Simulation summary

- tetragonal Ag2Au2Mg2ScZr (space group P-4m2, No. 115): r²SCAN theoretical band gap 0.00 eV
- tetragonal CoGeRhV (space group I-4m2, No. 119): r²SCAN resistivity times mean free path along worst axis 26.0 ×10⁻¹⁶ Ω m², spin polarisation of current 27 %
- monoclinic La4NNi2 (space group C2/m, No. 12): r²SCAN interband ε2 (3 eV) 11, interband ε2 (5 eV) 6.6
- hexagonal Au4Mg6Sr (space group P-6m2, No. 187): r²SCAN mean Bader basin volume (Sr) 20.6 Å³, mean Bader basin volume (Mg) 7.2 Å³, mean Bader basin volume (Au) 42.1 Å³